{"compound": "Ag₂AlCl₈In", "space_group": "No. 2", "method": "r²SCAN", "mean electron mass [electron masses]": 0.61}
{"compound": "K3S2O", "space_group": "P3", "method": "PBE", "remark": "doubtful", "hole mass (harmonic mean over directions) [m_e]": 3.685}